First-principles data

monoclinic TiBaO3 (C2/c), (001) face, 11.9 Å thick film by HISS (remark: doubtful: it includes the strain energy of another functional's geometry) -> surface formation energy 0.6 J/m^2
D022 InPd3, point defect Tl_In, on 1 of 8 sublattice sites by HSE -> electronic density of states near the Fermi level (within about 0.4 eV) 0.288 states/eV per atom
orthorhombic TaYN2 (Pnma), (010) face, 8.0 Å thick film by MVS -> electronic density of states near the Fermi level (within about 0.2 eV) 0.331 states/eV per atom
layered perovskite Sr2RuO4 (I4/mmm), (100) surface, 3.8 Å film by PBEsol+DMFT -> maximum long-time d-shell magnetic moment in the paramagnetic phase 1.395 μ_B, largest unscreened (instantaneous) d-shell local moment 1.933 μ_B, quasiparticle mass renormalisation 3.201
monoclinic Sc2C3N6 (C2/m) by MACE-MPA-0 (machine-learned potential) -> volume per atom 11 Å³ per atom
Ca2MgS3 (Immm) by r2SCAN+D3(BJ) -> lowest photon energy hν with α ≥ 10 μm⁻¹ 4.144 eV, 589 nm reflectivity 16.26 %, n at 589 nm 2.352, extinction coefficient at 589 nm 0.000, n at 193 nm 2.627, extinction coefficient at 193 nm 1.347
tetragonal TiScSi (P4/nmm), (001) face, 21.5 Å thick film by WC -> computed energy gap 0.0 eV
Bi2O2Se (I4/mmm) by HISS -> computed widest band gap in the vicinity of the Fermi level 1.519 eV, computed energy of the lowest unoccupied state relative to the highest occupied state 1.519 eV